| formula | system | method | remark | areal density of contacts from the film's Sc to the electrode's Ti [per nm²] | shortest length of contacts from the film's Sc to the electrode's Ti [Å] | mean length of contacts from the film's Sc to the electrode's Ti [Å] |
|---|---|---|---|---|---|---|
| shorted capacitor of wurtzite Al0.67Sc0.33N (0001) on Pt(111) and under Ti(0001) | 8 cation planes thick, ordered alloy with zigzag chains of the rarer cation, fcc Pt and hcp Ti strained to fit the film, single domain, polarized away from the top interface, at the interface that the polarization points away from | r²SCAN+rVV10 | not checked against measurements; an electrode reconstructed; an interface reacted | 21.7 | 2.90 | 3.25 |